DFT results

compound & space group & case & functional & remark & result \\
\hline
Ir$_{2}$SSe$_{5}$Zr & No. 8 & under an applied pressure of 4.5 GPa & r2SCAN+rVV10 & - & V/N 19.6 Å³/atom \\
Ba$_{2}$IN$_{2}$ & No. 15 & lattice parameters set to Ba$_{2}$N$_{2}$Br values & r²SCAN & - & nearest-neighbor distance averaged over all atoms 2.221 Å; mean bond length between the I site and its 6 nearest neighbours 3.483 Å \\
Ca$_{2}$CdSe$_{2}$Te$_{2}$Zn & No. 25 & - & MACE-MPA-0+D3(BJ) (machine-learned potential) & - & V/N 33.3 Å³/atom \\
RhAl7 & P4/mmm & - & HSE & - & density of states within about 0.2 eV of the Fermi energy 0.292 states/eV per atom \\
Bi$_{2}$O$_{6}$Te & No. 68 & - & r2SCAN+D4 & - & formation energy per atom -1.22 eV/atom \\
CrF$_{6}$Rb & No. 148 & -1.2% (0001) biaxial strain & HSE & - & largest local magnetic moment (spin contribution) 0.899 μ_B; strain energy 0.518 meV/atom; mean in-plane stress σ$_{∥}$ (positive = tensile) -0.410 GPa \\
Al$_{3}$CuN$_{2}$S$_{2}$ & No. 115 & - & MACE-MPA-0 (machine-learned potential) & - & C$_{44}$ 59.12 GPa; ν$_{H}$ 0.321; polycrystalline P-wave velocity 7.467 km/s; shear sound speed (polycrystalline) 3.834 km/s; θ$_{D}$^el 527.0 K \\
C$_{2}$GePb$_{2}$Sn & No. 119 & - & HISS & - & density of states within about 0.2 eV of the Fermi energy 0.333 states/eV per atom \\
MoS$_{3}$Se$_{5}$W$_{3}$ & No. 156 & +1% (0001) biaxial strain & rVV10 & without LO-TO splitting & highest Γ-point phonon frequency 390 cm⁻¹ \\
CoCuSn$_{2}$ & No. 164 & - & GGA-PBEsol & - & formation energy per atom -0.07 eV/atom \\
CoIrNbRu & No. 47 & +0.8% (001) biaxial strain & r²SCAN & - & softest optical mode frequency at q = 0 (negative if unstable) 139.1 cm⁻¹ \\
Cu$_{3}$Ga$_{2}$Zn & No. 123 & - & HSE & - & formation energy per atom -0.08 eV/atom \\
Ga$_{3}$PdSr & No. 107 & lattice parameters set to SrPdAl$_{3}$ values & GGA-PBEsol & - & density of states within about 0.2 eV of the Fermi energy 0.433 states/eV per atom; isotropically averaged Drude plasma energy 5.718 eV; in-plane Drude plasma frequency 5.959 eV; free-carrier plasma energy in the c direction 5.201 eV; orientation-averaged ρλ product 11.96 10⁻¹⁶ Ω m²; in-plane ρ$_{0}$ × λ (⊥ c) 10.76 10⁻¹⁶ Ω m² \\
Ra4S3O & C2/m & - & DD-PBE0 & - & calculated minimum vertical band gap 3.386 eV \\
AsGeTi & No. 129 & - & GGA-PBEsol & - & calculated E$_{g}$ 0.00 eV \\
In$_{5}$Sb$_{3}$Se$_{3}$ & No. 25 & - & CAM-B3LYP & - & calculated minimum vertical band gap 2.905 eV \\
Lu$_{3}$MgY$_{2}$ & No. 123 & - & GGA-PBEsol & - & density 7.224 g/cm3; nearest-neighbor distance averaged over all atoms 3.351 Å; cell parameter a 3.449 Å; lattice parameter c 14.05 Å; mean bond length between the Lu site and its 12 nearest neighbours 3.404 Å \\
Ba$_{2}$O$_{7}$Ta$_{2}$ & No. 63 & under an applied pressure of 20 GPa & HISS+SOC & - & calculated E$_{g}$ 3.98 eV \\
B8 aluminium arsenide & - & -1% axial strain in the [0001] direction & HSE & - & density of states within about 0.2 eV of the Fermi energy 0.130 states/eV per atom; strain energy 0.630 meV/atom; tension-positive uniaxial stress -1.265 GPa \\
B2 YZn & - & - & LDA & - & density of states within about 0.2 eV of the Fermi energy 1.184 states/eV per atom; mean Fermi velocity ⟨v$_{F}$⟩ 2.725 10⁵ m/s \\
SrCaNI & P-3m1 & -0.5% biaxial strain in the (0001) plane & GGA-PBEsol & without LO-TO splitting & highest Γ-point phonon frequency 443 cm⁻¹ \\
Ag$_{2}$GaZn & No. 65 & - & GGA-PBEsol & - & softest optical mode frequency at q = 0 (negative if unstable) -35.33 cm⁻¹ \\
AlB$_{2}$N$_{3}$ & No. 44 & - & r2SCAN0 & - & calculated minimum vertical band gap 5.880 eV \\
O$_{6}$SnSrW & No. 149 & - & LDA & doubtful & hole eff. mass (directional harmonic avg.) 6.247 m0 \\
MgLaCuGa & F-43m & - & HSE & - & V/N 21.7 Å³/atom \\
hcp HMo & - & - & r²SCAN & - & cell parameter a 2.910 Å; lattice parameter c 4.749 Å; density 9.244 g/cm3; nearest-neighbor distance averaged over all atoms 2.057 Å; mean Mo–neighbor distance (6 nearest neighbors) 2.057 Å \\
AgAuCuTaTe$_{4}$ & No. 16 & - & r²SCAN & - & calculated E$_{g}$ 1.17 eV \\
YNbSe4 & C2/c & - & GGA-PBEsol & - & calculated E$_{g}$ 0.00 eV \\
Cd$_{2}$S$_{3}$TeZn$_{2}$ & No. 160 & -3% (0001) biaxial strain, out-of-plane dimension fixed & r²SCAN & - & strain energy 18.82 meV/atom; mean in-plane stress σ$_{∥}$ (positive = tensile) -4.385 GPa \\
Mg2SiGeO6 & C2/m & - & PET-MAD-S 1.6 (machine-learned potential) & - & lattice thermal conductivity at 300 K, averaged over x, y and z 9.701 W m⁻¹ K⁻¹; directionally averaged lattice thermal conductivity at 300 K without isotope scattering 9.825 W m⁻¹ K⁻¹ \\
CaO$_{5}$Zn$_{4}$ & No. 12 & - & r²SCAN & - & electron band mass 0.25 m0 \\
MgCd3S2Se2 & R3m & - & HSE & - & formation energy per atom -0.95 eV/atom \\